* V2TiHfSe8 [C2/m]: vdW-DF-cx electronic DOS in a window of about ±0.4 eV centered on the Fermi energy 0.543 states/eV per atom, spin polarisation of the electronic states near the Fermi level 62.80 %, largest local spin magnetic moment μ_spin 1.295 μB
* Ba5Sr2 [R-3m], (11-20) surface, 10.2 Å film: r²SCAN surface energy γ 0.34 J/m2
* SnSr2O4 [P4_2/ncm], Cr substitutional on Sn, 1 of 4 replaced: SCAN+rVV10 (remark: doubtful: it includes the strain energy of another functional's geometry) substitution energy E_sub -0.77 eV
* Ni4HfMg [F-43m], neutral H in an interstitial position, 24-atom supercell, referenced to the pure elements: HSE06 (remark: doubtful: it includes the strain energy of another functional's geometry) defect formation energy 0.25 eV